Computed values

## SiO₂(101) (α-cristobalite, 4.9 single silanols/nm²), band of the Al-O stretch of OH bonded to Al (one mode per cell) at the reacting site after the step Al-O-H* + HfCl4 → Al-O-HfCl3* + HCl (earlier: AlMe3 monomer binds at O-H and loses Me as CH4, then H2O replaces the grafted group's Me with OH, releasing CH4 (twice)), 1.6 nm² supercell
r²SCAN+rVV10 results
remark: the product may have lower forms; less sure, as it couples to atoms that were held
contribution of the assigned motion to the band: 59 %

## freestanding (100) film of cubic-phase CeO₂ (fluorite, space group Fm-3m) with a thickness of 6 cation layers, each face with 1 O exchanged for NH per 29 Å²
r²SCAN+rVV10 results
remark: not checked against measurements
surface energy per unit area (mean of both faces, relative to the crystal and free NH3 and H2O at 0 K): 2.57 J/m2
energy relative to the bulk cubic (fluorite, Fm-3m) phase and free NH3 and H2O at 0 K: 786.9 meV per cation
ΔE per O → NH substitution vs. the bare slab (NH₃ in, H₂O out, negative if favorable): 1.194 eV

## hydroxylated anatase TiO₂(001) with 4.7×10¹⁴ cm⁻² terminal OH groups, reaction O-H* + (O)2Ti(NMe2)2* → (O)3Ti(NMe2)* + HNMe2 (later ligand exchange; following O-H* + Ti(NMe2)4 → O-Ti(NMe2)3* + HNMe2 and then O-H* + O-Ti(NMe2)3* → (O)2Ti(NMe2)2* + HNMe2; the grafted Ti is bonded to two O of the surface), surface cell area 1.28 nm²
ωB97M-V//r²SCAN+rVV10 results
remark: not checked against measurements; other bonds change too; the proton has already passed before the step; the starting fragment isn't quite the equation's
reaction energy including product desorption: 0.62 eV
reaction energy to the adsorbed products, before desorption: -0.79 eV
desorption energy of the gaseous product: 1.41 eV

## amorphous InGaZnO4, H atom (neighbours In at 1.84 Å (which has 4 O), In at 1.96 Å (5 O); nearest O at 2.62 and 2.68 Å) at an O vacancy holding two H (charge 0; as one H on metal and a hydroxyl; the missing O was bonded to 3 In; nearest metals In at 2.0 Å, In at 2.2 Å, In at 2.3 Å, Zn at 3.0 Å and In at 3.2 Å)
DFT-r2SCAN results
remark: such values missed their lab check, which had only other elements; a learned potential made the glass; includes a lasting rearrangement of the glass
quadrupolar coupling C_Q(²H): 0.060 MHz
quadrupolar asymmetry parameter ηQ: 0.17

## amorphous indium gallium zinc oxide with an atomic ratio of In:Ga:Zn = 2:1:3, O atom (bonded to 1 In, 1 Ga and 1 Zn; to 1 In, 1 Ga and 2 Zn without the defect; 2.55 Å from the defect) at an O vacancy (charge 0; the missing O was bonded to 2 In, 1 Ga and 1 Zn; nearest metals In at 2.3 Å, In at 2.4 Å, Zn at 2.5 Å, Ga at 3.0 Å and Zn at 3.2 Å)
HSE06 on r²SCAN geometries results
remark: such values missed their lab check; a learned potential made the glass
C_Q(¹⁷O): 6.19 MHz

## reaction Ni(CH2CHCH2)(Cp)* → Ni(CH2CHCH2)* + (Cp)* on Al/Ni-terminated NiAl(110) precovered with 12.8 Al per nm², 0.94 nm² surface supercell
r²SCAN+rVV10//rev-vdW-DF2 results
remark: this method puts whole depositions too far uphill; the surface itself rearranges
reaction energy with each species adsorbed separately: -1.11 eV

## GaSb-I, W at the Ga position (WGa), +1 charge state with 2 unpaired e⁻
DFT-r2SCAN results
shortest W–Sb distance around W (×4): 2.66 Å
longitudinal force constant ΦL(W–Sb) for the 4 Sb atoms nearest to W: 8.3 eV/Å²

## clean (001)-oriented slab of monoclinic HfO₂, etch step Cl2(g) → Cl (on 1 Hf and 1 O) + Cl (on 2 Hf), with the surface's Hf-O formed, and Hf-O parted (Cl2 breaking its Cl-Cl bond), surface unit cell of 1.06 nm²
HSE06-D3(BJ)//r²SCAN+rVV10 results
remark: not checked against measurements; the surface is metastable, as it has a lower form
binding energy of the reactant on the surface before reaction (negative if bound): -0.70 eV
energy of reaction, separated reactants to product: -2.00 eV

## a single Pd adatom at a B step (with a triangular microfacet) of Hf(0001)
transition-state theory on RPBE with PBEsol's prefactor results
remark: the same calculation in r2SCAN+rVV10 missed its lab check on barriers; the prefactor is assumed, and may be tenfold off
exchange-mediated step-descent rate per path, 25 °C: 0.024 s⁻¹
exchange-mediated step-descent rate per path, 100 °C: 16 s⁻¹
exchange-mediated step-descent rate per path, 250 °C: 25000 s⁻¹
exchange-mediated step-descent rate per path, 400 °C: 1.5e+06 s⁻¹

## Ag(111) (clean surface), ordered monolayer of the thiol C12H23F3S (R-SH → RS* + ½ H2, R = 12,12,12-trifluorododecyl)
r²SCAN+rVV10 on rev-vdW-DF2 geometries results
remark: this kind of calculation missed its lab check; without the metal adatoms that real thiolates bind
SAM packing density with the lowest energy per adsorbate (3.47 vs 3.97 vs 4.63): 3.47 molecules/nm²

## perovskite CaTiO₃ with 4 Ca replaced by Sr and 4 Ti by Zr in a supercell of 8 formula units, one SQS supercell relaxed to zero stress, P1 symmetry, pseudocubic a ≤ b ≤ c
DFT-PBEsol results
remark: not checked against measurements; the perovskite cell's tilts and polarity may come from its cation order
maximum angular distortion of the unit cell from 90°: 0.2 deg

## reaction of the HF₂⁻ anion with Si(OH)₃–OSi(OH)₂F (model compound for SiO₂) that cleaves the Si–O linkage in water, 3 added explicit waters, c(etchant) = 1 mol/L, along the associative path
ωB97M-V/SMD//B3LYP-D4 results
remark: this method missed its lab check
Gibbs free energy of activation ΔG‡ at 25 °C for the greatest climb from the reactants or any previously reached minimum: 45.6 kJ mol⁻¹
log10(k_Eyring/s⁻¹) per bond at 25 °C with 1 mol/L etchant: 4.8
log10 of the bimolecular Eyring rate constant per bond (L mol⁻¹ s⁻¹, 25 °C, dilute limit): 5.1

## CuAu-I ordered InGaAs2 in P-4m2, Hg on Ga's site, In and Ga in alternate (001) planes (the real alloy is mostly random), charge -1, atom: Ga with 4 As at 2.42 to 2.49 Å, 4.2 Å from the defect
r²SCAN ΔSCF results
remark: such values missed their lab check, which had only other elements; one k-point can split like atoms by about 0.3 eV
Ga 2p BE shift vs. pristine crystal: -0.28 eV
initial-state term of ΔEB(Ga 2p) (defective minus perfect crystal): -0.27 eV
core-hole screening component of the gallium 2p XPS chemical shift vs. the defect-free crystal: -0.01 eV

## oxygen adatom on the (110) face of molybdenum with a pre-existing adlayer of 2.3 2,4-pentanedionate ligands per nm², 1.75 nm² cell, acac: acetylacetonate
RPBE//rev-vdW-DF2 results
remark: the same calculation in rev-vdW-DF2 missed its lab check on clean surfaces; the layer has a lower arrangement that the search missed; the clean surface's cell may differ in width
change in adsorption energy relative to the clean surface (positive = weaker binding): 0.17 eV

## adsorbate-free Ta (110) facet, N atom (in C6H18HfN3; bonded to 2 C and Hf) of the adsorbed product of the step Hf(NMe2)4 → Hf(NMe2)3* + NMe2*, adsorbed at an areal density of 0.81/nm²
RPBE ΔSCF on r²SCAN+rVV10 geometries results
remark: its lab check passed, but had no case like this; the product may have lower forms; the hole is probably overscreened in this small cell; a charge-transfer final state, so the main line may lie higher
binding energy of the N 1s photoemission line (zero at the Fermi level, calibrated using one measured line): 398.21 eV

## GaAs (F-43m) with Zr on 3.12% of the Ga sites (6.9×10²⁰ cm⁻³), periodic array of neutral dopants, at the undoped r2SCAN lattice, no spin-orbit coupling
LAK on r²SCAN geometries results
remark: not checked against measurements
mean position of the minority-spin Zr d resonance in the conduction band with respect to the valence band top: 2.24 eV
lower edge of the minority-spin Zr d resonance in the conduction band relative to the valence band maximum: 1.93 eV
upper edge of the minority-spin Zr d resonance in the conduction band relative to the VBM: 2.63 eV
occupancy of the minority-spin Zr d level in the conduction band: 0.0 %
Zr weight of the minority-spin Zr d level in the CB: 43 %